Simulation summary

crystal	system	theory	remark	quadrupole coupling C_Q of ¹⁷O [MHz]	field-gradient asymmetry η
amorphous InGaZnO4 of low density (5.53 g/cm³)	O atom (bonded to 2 In and 2 Ga; 3.64 Å from the defect) at an O vacancy holding one H (charge +1; as H on metal; the missing O was bonded to 1 In and 2 Zn; nearest metals Zn at 1.5 Å, Zn at 1.6 Å, In at 2.5 Å, Ga at 2.9 Å and Zn at 3.4 Å)	r2SCAN meta-GGA	such values missed their lab check; a learned potential made the glass	1.52	0.42